Calculated properties

formula  symmetry  system  theory  remark  result
YAlO3  I4/mcm  -  DFT-PBEsol  doubtful  m_h* (harmonic average over directions) 0.962 mₑ
ordered KTa0.5Nb0.5O3  P4/mmm, tetragonal  -  DFT-PBEsol  doubtful  m_h* (harmonic average over directions) 1.458 mₑ
Ce2SrPbO6  R3, rhombohedral  -  DFT-PBEsol  -  m_h* (harmonic average over directions) 4.243 mₑ
ordered Zr0.5Ti0.5O2  Pmma, orthorhombic  +1.5% axial strain in the [010] direction  DFT-r2SCAN  -  m_h* (harmonic average over directions) 1.756 mₑ
lutetium pyrosilicate  C2/m, monoclinic  +1% isotropic strain within the (010) plane  DFT-PBEsol  doubtful  m_h* (harmonic average over directions) 2.646 mₑ
ordered In0.5Ga0.5P  P3m1, trigonal  -2.25% isotropic strain within the (10-10) plane  DFT-PBEsol  -  m_h* (harmonic average over directions) 0.191 mₑ; total energy per atom referenced to zero strain 11.36 meV per atom; average in-plane stress (tensile positive) -3.474 GPa
In2BAlN4  I-4, tetragonal  -  PBEsol+D3  -  m_h* (harmonic average over directions) 1.058 mₑ
CsLuC2O6  C2/c, monoclinic  -2% axial strain in the [100] direction  r²SCAN+D4  doubtful  m_h* (harmonic average over directions) 2.980 mₑ
Sc2InAlN4  I-4m2  -  mBJ  -  m_h* (harmonic average over directions) 0.729 mₑ
InGa3Al2N6  R3, rhombohedral  +1.5% isotropic strain within the (0001) plane  DFT-PBEsol  -  m_h* (harmonic average over directions) 0.493 mₑ; total energy per atom referenced to zero strain 6.183 meV per atom; average in-plane stress (tensile positive) 5.673 GPa
demicheleite-(Br) (bismuth sulfobromide)  -  -  DFT (LDA)  doubtful  m_h* (harmonic average over directions) 1.134 mₑ
rutile-type silica  -  -  DFT-PBE  -  m_h* (harmonic average over directions) 1.276 mₑ
AlPSe4  I222, orthorhombic  -  DFT-PBEsol  -  m_h* (harmonic average over directions) 1.281 mₑ
InAlSb2  P-4m2  +4.5% shear strain between [001] and [110]  DFT-PBE  -  m_h* (harmonic average over directions) 0.115 mₑ; total energy per atom referenced to zero strain 6.418 meV per atom; stress in shear 1.369 GPa
rubidium oxide  R-3m, rhombohedral  -  DFT-PBE  doubtful: the gap is so narrow that the bands may be inverted  m_h* (harmonic average over directions) 4.831 mₑ
InB6N7  Fmm2, orthorhombic  -  DFT (LDA)  -  m_h* (harmonic average over directions) 1.164 mₑ